{"compound": "Ti4AuIn", "space_group": "Cmmm", "method": "r2SCAN", "main component V_zz of the EFG tensor at Au [×10²¹ V/m²]": -30.3, "Au quadrupolar asymmetry parameter η_Q": 0.00, "Au NQCC (absolute value) [MHz]": 401, "highest ν_NQR(Au) [MHz]": 201}
{"compound": "tetragonal Pt2YZn4", "space_group": "P4_2/mnm", "method": "r2SCAN", "main component V_zz of the EFG tensor at Pt [×10²¹ V/m²]": 30.1, "Pt quadrupolar asymmetry parameter η_Q": 0.02}
{"compound": "orthorhombic B2OsW2", "space_group": "Pnnm", "method": "r2SCAN", "main component V_zz of the EFG tensor at Os [×10²¹ V/m²]": 18.2, "Os quadrupolar asymmetry parameter η_Q": 0.58, "Os NQCC (absolute value) [MHz]": 379, "highest ν_NQR(Os) [MHz]": 200}
{"compound": "hexagonal AsIrMg", "space_group": "P-62m", "method": "r2SCAN", "main component V_zz of the EFG tensor at Ir [×10²¹ V/m²]": 7.01, "Ir quadrupolar asymmetry parameter η_Q": 1}
{"compound": "cubic CmPt2", "space_group": "Fd-3m", "method": "r2SCAN", "main component V_zz of the EFG tensor at Pt [×10²¹ V/m²]": -25.0, "Pt quadrupolar asymmetry parameter η_Q": 0.01}
{"compound": "hexagonal Au3Co2Zr3", "space_group": "P-62m", "method": "r2SCAN", "main component V_zz of the EFG tensor at Au [×10²¹ V/m²]": 32.6, "Au quadrupolar asymmetry parameter η_Q": 0.23, "Au NQCC (absolute value) [MHz]": 431, "highest ν_NQR(Au) [MHz]": 217}
{"compound": "tetragonal CaGa3Pt", "space_group": "I4mm", "method": "r2SCAN", "main component V_zz of the EFG tensor at Pt [×10²¹ V/m²]": -6.86, "Pt quadrupolar asymmetry parameter η_Q": 0.00}
{"compound": "tetragonal Hf2Ir2Y", "space_group": "I4/mmm", "method": "r2SCAN", "main component V_zz of the EFG tensor at Ir [×10²¹ V/m²]": -14.7, "Ir quadrupolar asymmetry parameter η_Q": 0.00, "Ir NQCC (absolute value) [MHz]": 290, "highest ν_NQR(Ir) [MHz]": 145}
{"compound": "cubic Ir4Sm3Sn13", "space_group": "Pm-3n", "method": "r2SCAN", "main component V_zz of the EFG tensor at Ir [×10²¹ V/m²]": 3.36, "Ir quadrupolar asymmetry parameter η_Q": 0.00, "Ir NQCC (absolute value) [MHz]": 66.3, "highest ν_NQR(Ir) [MHz]": 33.1}
{"compound": "SrIr2Ga2B", "space_group": "P4/mmm", "method": "r2SCAN", "main component V_zz of the EFG tensor at Ir [×10²¹ V/m²]": 21.8, "Ir quadrupolar asymmetry parameter η_Q": 0.05}
{"compound": "monoclinic Ag2Ba3Ga4", "space_group": "C2/m", "method": "r2SCAN", "main component V_zz of the EFG tensor at Ag [×10²¹ V/m²]": 8.73, "Ag quadrupolar asymmetry parameter η_Q": 0.37}
{"compound": "orthorhombic InMg3Pt2", "space_group": "Cmmm", "method": "r2SCAN", "main component V_zz of the EFG tensor at Pt [×10²¹ V/m²]": 7.28, "Pt quadrupolar asymmetry parameter η_Q": 0.66}
{"compound": "SrPtAg", "space_group": "P21/c", "method": "r2SCAN", "main component V_zz of the EFG tensor at Pt [×10²¹ V/m²]": -24.6, "Pt quadrupolar asymmetry parameter η_Q": 0.58}
{"compound": "Ba5Si", "space_group": "C2/m", "method": "r2SCAN", "main component V_zz of the EFG tensor at Si [×10²¹ V/m²]": -2.56, "Si quadrupolar asymmetry parameter η_Q": 0.29}
{"compound": "tetragonal HfIr5Sc4", "space_group": "P4/mmm", "method": "r2SCAN", "main component V_zz of the EFG tensor at Hf [×10²¹ V/m²]": -2.85, "Hf NQCC (absolute value) [MHz]": 232, "highest ν_NQR(Hf) [MHz]": 49.8}
{"compound": "trigonal Au2BaCaZn2", "space_group": "P-3m1", "method": "r2SCAN", "main component V_zz of the EFG tensor at Au [×10²¹ V/m²]": 21.1, "Au quadrupolar asymmetry parameter η_Q": 0.00}
{"compound": "orthorhombic Au2Rb2SSe", "space_group": "Amm2", "method": "r²SCAN+rVV10", "main component V_zz of the EFG tensor at Au [×10²¹ V/m²]": -51.8, "Au quadrupolar asymmetry parameter η_Q": 0.09, "Au NQCC (absolute value) [MHz]": 685, "highest ν_NQR(Au) [MHz]": 343}
{"compound": "tetragonal Au2GdSi2", "space_group": "I4/mmm", "method": "r2SCAN", "main component V_zz of the EFG tensor at Gd [×10²¹ V/m²]": 0.18, "Gd quadrupolar asymmetry parameter η_Q": 0.46, "Gd NQCC (absolute value) [MHz]": 5.39, "highest ν_NQR(Gd) [MHz]": 2.79, "main component V_zz of the EFG tensor at Au [×10²¹ V/m²]": -12.5, "Au quadrupolar asymmetry parameter η_Q": 0.01}
{"compound": "tetragonal IrNi4Ti5", "space_group": "P4/mmm", "method": "r2SCAN", "main component V_zz of the EFG tensor at Ir [×10²¹ V/m²]": -6.28, "Ir quadrupolar asymmetry parameter η_Q": 0.00, "Ir NQCC (absolute value) [MHz]": 124, "highest ν_NQR(Ir) [MHz]": 62.0}
{"compound": "orthorhombic NiPt3", "space_group": "Pnma", "method": "r2SCAN", "main component V_zz of the EFG tensor at Ni [×10²¹ V/m²]": -0.66, "Ni quadrupolar asymmetry parameter η_Q": 0.74, "Ni NQCC (absolute value) [MHz]": 2.60, "highest ν_NQR(Ni) [MHz]": 1.41}
{"compound": "monoclinic Ca2Ga3Pt", "space_group": "Cm", "method": "r2SCAN", "main component V_zz of the EFG tensor at Pt [×10²¹ V/m²]": 13.6, "Pt quadrupolar asymmetry parameter η_Q": 0.75}
{"compound": "orthorhombic IrMgO4", "space_group": "Pnc2", "method": "r2SCAN", "main component V_zz of the EFG tensor at Ir [×10²¹ V/m²]": -32.3, "Ir quadrupolar asymmetry parameter η_Q": 0.10}
{"compound": "Cs2HgBrCl3", "space_group": "Immm", "method": "r²SCAN+rVV10", "main component V_zz of the EFG tensor at Hg [×10²¹ V/m²]": -8.18, "Hg quadrupolar asymmetry parameter η_Q": 0.33}
{"compound": "orthorhombic Ge2IrMg2Ni", "space_group": "Ibam", "method": "r2SCAN", "main component V_zz of the EFG tensor at Ir [×10²¹ V/m²]": -5.37, "Ir quadrupolar asymmetry parameter η_Q": 0.73, "Ir NQCC (absolute value) [MHz]": 106, "highest ν_NQR(Ir) [MHz]": 57.5}
{"compound": "Ca2AuSi2", "space_group": "C2/m", "method": "r2SCAN", "main component V_zz of the EFG tensor at Au [×10²¹ V/m²]": 50.4, "Au quadrupolar asymmetry parameter η_Q": 0.04, "Au NQCC (absolute value) [MHz]": 667, "highest ν_NQR(Au) [MHz]": 333}
{"compound": "monoclinic Al9Ir2", "space_group": "P2_1/c", "method": "r2SCAN", "main component V_zz of the EFG tensor at Ir [×10²¹ V/m²]": 5.63, "Ir quadrupolar asymmetry parameter η_Q": 0.71, "Ir NQCC (absolute value) [MHz]": 111, "highest ν_NQR(Ir) [MHz]": 60.0}
{"compound": "HgCdTe2", "space_group": "Pnma", "method": "r²SCAN+rVV10", "main component V_zz of the EFG tensor at Hg [×10²¹ V/m²]": 47.0, "Hg quadrupolar asymmetry parameter η_Q": 0.01, "Hg NQCC (absolute value) [MHz]": 439, "highest ν_NQR(Hg) [MHz]": 220}
{"compound": "tetragonal AuCaSiZn2", "space_group": "I4mm", "method": "r2SCAN", "main component V_zz of the EFG tensor at Au [×10²¹ V/m²]": -20.7, "Au quadrupolar asymmetry parameter η_Q": 0.00}
{"compound": "tetragonal AgAuIrLa2", "space_group": "P4/nmm", "method": "r2SCAN", "main component V_zz of the EFG tensor at Au [×10²¹ V/m²]": -19.7, "Au quadrupolar asymmetry parameter η_Q": 0.00, "Au NQCC (absolute value) [MHz]": 260, "highest ν_NQR(Au) [MHz]": 130}
{"compound": "K2AuTaS4", "space_group": "Fddd", "method": "r²SCAN+rVV10", "main component V_zz of the EFG tensor at Au [×10²¹ V/m²]": -14.3, "Au quadrupolar asymmetry parameter η_Q": 0.12}
{"compound": "rhombohedral In2IrLa6Rh", "space_group": "R-3", "method": "r2SCAN", "main component V_zz of the EFG tensor at Ir [×10²¹ V/m²]": 6.11, "Ir quadrupolar asymmetry parameter η_Q": 0.00, "Ir NQCC (absolute value) [MHz]": 121, "highest ν_NQR(Ir) [MHz]": 60.3}
{"compound": "Sr5PtAu", "space_group": "P21/m", "method": "r2SCAN", "main component V_zz of the EFG tensor at Pt [×10²¹ V/m²]": 4.90, "Pt quadrupolar asymmetry parameter η_Q": 0.88, "main component V_zz of the EFG tensor at Au [×10²¹ V/m²]": -10.2, "Au quadrupolar asymmetry parameter η_Q": 0.00, "Au NQCC (absolute value) [MHz]": 135, "highest ν_NQR(Au) [MHz]": 67.5}